Simulation summary

[GW (G0W0@HSE06)] MgSnBr6 [R-3]: theoretical Eg (direct) = 3.198 eV
[MACE-MPA-0 (machine-learned potential)] AlNiSc2 [P4/mmm]: arithmetic mean of the Voigt and Reuss shear moduli = 35.64 GPa, Young's modulus (Voigt–Reuss–Hill average) = 92.44 GPa, c11 = 136.4 GPa, c12 = 58.45 GPa, c13 = 67.07 GPa, c33 = 70.98 GPa